With HISS, we obtain for Mo at the Ti position in Ni3Sn-type Ti3In (1 out of 18) a density of states within about 0.4 eV of the Fermi level of 0.662 states/eV per atom.

With r2SCAN, we obtain for tetragonal NiAu2Zn(110) (space group P4mm) (thickness t = 8.1 Å) a work function of 4.86 eV.

With rev-vdW-DF2, we obtain for a neutral I-on-Br antisite in Au2BrI (space group Cmme) (32-atom cell, from the pure elements) (remark: doubtful: it includes the strain energy of another functional's geometry) a formation energy of 0.13 eV.

With r2SCAN, we obtain for the (11-20) surface of AlB3As4 (space group R3m) (8.7 Å film) a surface energy of 0.89 J/m².

With r2SCAN, we obtain for a (100)-oriented film of Rh6CoPt2 (slab thickness of about 11 Å, surface indexed in the ordered cell) (remark: doubtful) a work function of 4.66 eV.

Calculations on Si at the As position (site 2 of 4) in rhombohedral Mn4As6S3 (space group R3m) (1 out of 12) with PBEsol yield a substitution energy of 0.11 eV.

Calculations on tetragonal CdSn3Se4(110) (space group P4/mmm) (thickness t = 5.9 Å) with HSE06 yield an ionization potential of 4.53 eV.

Calculations on Nb at the Ge position in L12 Ni3Ge (1 out of 8) with r2SCAN yield a substitution energy of 0.08 eV.